DFT results

## Mg3Mo on amorphous HfSiO4
r²SCAN with HSE06 band edges results
remark: a learned potential made the glass; doubtful
Schottky barrier to the valence band: 5.007 eV

## Ta3Pd gate on a-ZrO2
r2SCAN meta-GGA results
remark: a learned potential made the glass; this method failed a lab check: effective work function on HfO₂
eWF: 3.959 eV

## P substituting for Ge or Si at the Ge/Si(111) heterointerface, 1.95×10¹⁴ per cm²
HSE06 hybrid DFT results
segregation energy from bulk Si: 0.02 eV
segregation energy from bulk Ge: -0.31 eV
partition energy ΔE_part (in Ge relative to in Si): 0.33 eV

## Fm-3m Ag(100) deposited on Fm-3m BaO(100)
r²SCAN+rVV10 results
shortest film–substrate distance: 2.80 Å
interface dipole potential: 1.99 eV

## I4/mmm ZrH2(101) on a Fm-3m CsF(100) substrate
r²SCAN+rVV10 with HSE06 band edges results
remark: this method failed a lab check: a barrier's change between two metals on one substrate
Schottky barrier to the conduction band: 0.81 eV
Schottky barrier to the valence band: 6.54 eV

## R3m MoS2(0001) deposited on Pnma YScO3(110)
r²SCAN+rVV10 results
interfacial work of separation: 0.40 J/m^2
shortest film–substrate distance: 3.01 Å
interface dipole potential: 0.37 eV

## Fd-3m YNi2(110) on F-43m InP(110)
r²SCAN+rVV10 results
remark: this method failed a lab check: work of separation
interfacial work of separation: 3.16 J/m^2

## F-43m NiMnSb(110) deposited on Fm-3m Au(110)
r²SCAN+rVV10 results
interfacial work of separation: 2.48 J/m^2
shortest film–substrate distance: 2.57 Å
Φ(NiMnSb) − Φ(Au): -0.49 eV

## NiAl(110) on a γ-LiAlO2-structured LiAlO2(100) substrate
r²SCAN+rVV10 results
remark: this method failed a lab check: a work of adhesion's change between two substrates
θ_c: 138 degrees

## P-42_1c Pd4Se(100) on an I-42d CuAlS2(101) substrate
r²SCAN+rVV10 with HSE06 band edges results
remark: this method failed a lab check: a barrier's change between two metals on one substrate
Schottky barrier to the conduction band: 1.96 eV
Schottky barrier to the valence band: 1.17 eV

## TaPt3 contact to AlGaAs2(110)
r2SCAN meta-GGA results
interfacial energy: 0.93 J/m^2

## crystalline W3MoC4 gate on a-ZrO2, with 4.5 O/nm² at the interface
r2SCAN meta-GGA results
remark: a learned potential made the glass
vacuum work function of the electrode cleaved from the insulator: 6.267 eV

## P-4m2 AlInP2(112) [zincblende (110)] deposited on P-4m2 AlGaAs2(100) [zincblende (110)], lattice match 3
r²SCAN+rVV10 results
interfacial work of separation: 2.02 J/m^2
shortest cross-interface distance d_min: 2.36 Å
interface dipole energy: -0.02 eV

## Im-3m Nb(110) deposited on Cc Cu2SiSe3(010)
r²SCAN+rVV10 results
remark: this method failed a lab check: work of separation
interfacial work of separation: 2.98 J/m^2

## P2_1/c As2Se3(010) deposited on Pmc2_1 ScAlN2(110) [wurtzite (10-10)]
r²SCAN+rVV10 results
interfacial work of separation: 0.79 J/m^2
shortest film–substrate distance: 1.83 Å
interface dipole potential: 0.80 eV

## C54-TiSi2(010)/Si(001) interface with Co substituted for Ti, 0.67×10¹⁴ per cm²
r2SCAN meta-GGA results
remark: another sort of site lies lower; the contact is strongly strained; an idealized interface; this method failed its lab check
E_seg (bulk C54-TiSi2 → interface): -1.27 eV

## Fm-3m MgO(100)/Fm-3m GeTe(100) interface
r²SCAN+rVV10 with HSE06 band edges results
hole barrier from MgO into GeTe: -1.94 eV
electron barrier from GeTe into MgO: 4.47 eV

## Sr0.5Ca0.5HfO3/KNbO3, pseudomorphic on Sr0.5Ca0.5HfO3(001)
a dielectric-dependent hybrid with spin–orbit coupling results
remark: this method failed a lab check: barrier for electrons
electron barrier from Sr0.5Ca0.5HfO3 into KNbO3: -3.056 eV

## In0.3125Al0.6875P/Al0.25Ga0.75As, pseudomorphic on GaAs(001)
HSE06 with spin–orbit coupling results
electron barrier from In0.3125Al0.6875P into Al0.25Ga0.75As: 0.192 eV
hole barrier from In0.3125Al0.6875P into Al0.25Ga0.75As: -0.655 eV
computed band gap of In0.3125Al0.6875P: 2.087 eV
computed band gap of Al0.25Ga0.75As: 1.623 eV

## MgS0.3125Se0.125Te0.5625/In0.4375Ga0.5625P0.3125Sb0.6875, pseudomorphic on GaSb(110)
HSE06 with spin–orbit coupling results
remark: this method failed a lab check: barrier for electrons
electron barrier from MgS0.3125Se0.125Te0.5625 into In0.4375Ga0.5625P0.3125Sb0.6875: -0.887 eV

## a-Zr0.9Al0.1O1.67N0.19 gate dielectric on Si
dielectric-dependent PBE0 results
remark: a learned potential made the glass; this method failed its lab check
computed dielectric film band gap (E_g): 4.816 eV

## largely disordered AlBe on amorphous Al2O3 with 4.5 O/nm² between them
r²SCAN with HSE06 band edges results
remark: a learned potential made the glass; doubtful
Schottky barrier to the valence band: 5.256 eV

## Pbcm PbO(100) on Pnma Ca2Si(001)
r²SCAN+rVV10 with HSE06 band edges results
hole barrier from PbO into Ca2Si: -2.62 eV
electron barrier from Ca2Si into PbO: -0.40 eV

## substitutional Ga on the Si site at the WSi2(110)/Si(111) interface, 1.95×10¹⁴ per cm²
r2SCAN meta-GGA results
remark: a nearly equal site gives another shift; the contact is strongly strained; an idealized interface; this method failed its lab check
E(Si site, interior of Si) − E(main interface site): 0.76 eV
E(Si site, 6th atomic layer of Si) − E(main interface site): 0.70 eV
energy at the substitutional site in the third Si atomic layer relative to the main interface site: 0.51 eV
energy at the substitutional site in the second Si atomic layer relative to the main interface site: 0.00 eV
ΔE vs. main interface site (Si site, atomic layer 1 of Si): 0.08 eV
energy at the Si site in bulk WSi2 relative to the main interface site: 0.70 eV